Computed values

When Li2Ba2Mg2O5 (space group P-3m1) is calculated with PBEsol, the conduction-band effective mass is 0.70 m0.

We ran PBEsol+U on Ba₂ZrTiO₆ (space group P4mm) (-1.2% (001) biaxial strain) (remark: doubtful) and found that its conduction-band effective mass is 0.78 m0.

When LiLaSb₂O₇ (space group I-4m2) is calculated with SCAN, the conduction-band effective mass is 0.31 m0.

When RbV₂O₅ (space group Pmmn) is calculated with r²SCAN (remark: doubtful), the conduction-band effective mass is 6.45 m0.

When GaAlSb₂ (space group Cm) is calculated with PBEsol (remark: doubtful), the conduction-band effective mass is 0.13 m0.

We ran r²SCAN on SrPbTi₂O₆ (space group P4/mmm) (9 GPa) (remark: doubtful) and found that its conduction-band effective mass is 0.64 m0.

We ran PBE on WO₃ (space group P-42₁m) (-1% (001) biaxial strain) (remark: doubtful) and found that its conduction-band effective mass is 0.31 m0. In experiments on unstrained WO3 (P21/c), the electron mass is 0.9 m_e (298 K, approximate value).

We ran PBE+D3(BJ) on Hf₃ZrS₄Se₄ (space group P3m1) (+1.6% (0001) biaxial strain) and found that its conduction-band effective mass is 0.58 m0.